Simulation summary

Sr2ScO3Cl (space group P4/nmm, tetragonal), +3% strain along the [110] axis, no transverse cell relaxation; DFT-LDA; calculated band-gap energy: 3.69 eV